Simulation summary

Q: What does r2SCAN give for the (120) facet of tetragonal ordered Mg0.2Hg0.8Te (#82)?
A: The adsorption energy of the undissociated H2 molecule with the r²SCAN meta-GGA is -0.08 eV.

Q: What does RPBE give for the (001) facet of tetragonal Ni9YZn2 (#127)?
A: The RPBE adsorption energy of H is -0.38 eV.